Calculated properties

DFT (PBE) run on Y2HfSiO7 in Cm (remark: doubtful) finished: hole mass (harmonic mean over directions) = 4.326 m_e
DFT (r2SCAN) run on YAgTi2O6 (yttrium silver titanium oxide) in Pmn21, no. 31 finished: volume = 11.2 Å³ per atom
SevenNet-l3i5 (machine-learned potential) run on InCuPtSn intermetallic in F-43m, no. 216 (remark: without LO-TO splitting) finished: highest zone-center phonon frequency = 128 cm⁻¹
DFT (r2SCAN) run on antifluorite Mg2Pb finished: shear modulus (Hill average) = 29.82 GPa, Young's modulus (Hill average) = 71.93 GPa, elastic constant C11 = 75.11 GPa, elastic constant C12 = 23.62 GPa, elastic constant C44 = 32.90 GPa, Poisson's ratio (Hill average) = 0.206 [lab value: shear modulus = 28.3 GPa, Young's modulus = 68.2 GPa, C11 = 71.7 GPa, C12 = 22.1 GPa, C44 = 30.9 GPa, Poisson's ratio = 0.21]